First-principles data

1. (2×1)-reconstructed Si(100) surface with each dimer atom capped by a single Cl, etch step (*Ge)(*Si)(*SiCl)SiCl + HCl(g) → (*Ge)(*SiCl)SiCl2 + *SiH (HCl breaking the Si-Si back bond; Ge in place of one of the site's Si neighbours), 1.18 nm² cell: r²SCAN+rVV10 Si-Cl distance at the transition state (a bond that the reaction forms) 2.94 Å, Si-H distance at the transition state (a bond that the reaction forms) 1.69 Å, Cl-H distance at the transition state (a bond that the reaction breaks) 1.83 Å, Si-Si distance at the transition state (a bond that the reaction breaks) 2.72 Å, lower bound on the transition state's imaginary frequency 470 cm-1